Simulation summary

With DFT-HSE06, we obtain for the (100) facet of ordered Hg₀.₅Zn₀.₅Se (Pna2₁) (14.3 Å slab) an ionization energy of 6.03 eV. With DFT (LDA), we obtain for the (101) facet of Cu₂PSe₄ (I-42m) (9.7 Å slab) a work function of 5.38 eV. Calculations on a neutral oxygen self-interstitial in AlScLa₂O₆ (R3) (30-atom supercell, referenced to the pure elements) with DFT-r2SCAN yield a formation energy of 0.37 eV. With DFT-r2SCAN, we obtain for Na3InCl6 (P-31c) a lattice constant a of 6.890 Å and a lattice constant c of 12.44 Å. With DFT-r2SCAN, we obtain for a neutral aluminum vacancy defect (site 2 of 2) in Al₄BaO₇ (C2/c) (48-atom simulation cell) a net spin moment of the cell of 3 μB and a largest spin moment on one atom of 0.740 μB. Calculations on the (100) surface of BaAgCuSb2 (P4/nmm) (7.1 Å film) with optB88-vdW yield a work function of 4.06 eV. Calculations on chlorine substituting for tellurium (next to 3 In) in In₅AgTe₈ (P-42m) (1 in every 16 substituted) with MACE-MPA-0 (machine-learned potential) yield a substitution energy of -0.48 eV. As measured, PrSF (P4/nmm) has an optical gap of 2.6 eV (tetragonal, PbFCl type, diffuse reflectance). Calculations on PrSF (P4/nmm) with DFT-HSE06 yield a computed widest gap near the Fermi level of 2.035 eV, a computed gap between filled and empty levels of 2.035 eV and a largest spin moment on one atom of 1.904 μB. Calculations on a neutral aluminum antisite on the silver site in Al₂Cu₄AgNi (R3m) (32-atom simulation cell) with OFR2 yield a density of states within about 0.4 eV of the Fermi level of 0.314 states/eV per atom. Calculations on the (010) surface of Sc4CN (C2/m) (9.7 Å film) with TM yield a density of states within about 0.2 eV of the Fermi level of 0.836 states/eV per atom. With DFT-r2SCAN, we obtain for Bi₃Hf₂Sb₃ (Cm) a bulk modulus of 70 GPa. Calculations on KFeCl3 (C2/m) with M06-SX yield a magnetic moment of 0.80 μB per atom. Calculations on Zr substituting for Ti in Li2TiTeO6 (R3) (1 in 4) with DFT-r2SCAN yield a substitution energy of -0.95 eV. Calculations on the (10-10) surface of NiPo (P63/mmc) (10.8 Å film) with v2-sregTM yield a density of states within about 0.2 eV of the Fermi level of 0.596 states/eV per atom. With PET-OMat-S+D3(BJ) (machine-learned potential), we obtain for Ca₅SrSe₆ (C2/m) a lowest optical phonon at the zone centre (negative if imaginary) of 97.64 cm⁻¹. With r2SCAN+D3(BJ)-ATM+SOC, we obtain for a neutral antimony vacancy defect in Au₃Ca₄Sb (I4/mmm) (32-atom supercell, referenced to the pure elements) (remark: doubtful: it includes the strain energy of another functional's geometry) a formation energy of 2.36 eV. Calculations on a free-standing 2D crystal of MoTaS₂Se₂ (Pmc2₁) (1L) with r2SCAN+D3(BJ) yield a mean distance to the nearest neighbour of 2.463 Å, a height between the outermost atoms of 3.414 Å, a lattice constant a of 3.330 Å and a lattice constant b of 5.759 Å. Calculations on the (11-20) facet of ZnSrSi (P6₃/mmc) (8.5 Å slab) with DFT-PBEsol yield an ionization energy of 3.58 eV. Calculations on the (001) facet of B1 SrS (14.9 Å slab) with DFT-HSE06 yield an electron affinity of 1.64 eV. With r2SCAN+D4+SOC, we obtain for the (010) facet of La₆NSe₃S₂ (C2/m) (6.1 Å slab) a density of states within about 0.2 eV of the Fermi level of 0.514 states/eV per atom. Calculations on a free-standing 2D crystal of MoWS₃Se (P2/m) (1L) with r2SCAN+D3(BJ) yield a cleavage energy of 0.46 J/m². With DFT-r2SCAN, we obtain for Ga substituting for Ge in IrCoGe2 (Fm-3m) (1 in 16) a density of states within about 0.4 eV of the Fermi level of 0.312 states/eV per atom, a spin polarisation near the Fermi level of 22.09 %, a net spin moment of the cell of 13.51 μB and a largest spin moment on one atom of 1.516 μB. With DFT-r2SCAN, we obtain for the (100) facet of Ni₅Pd₂Co₂ (C2/m) (5.1 Å slab) a surface energy of 2.49 J/m². Calculations on Cs₂N₃Br (P4/mbm) with DFT-PBEsol yield a formation energy of -0.79 eV per atom.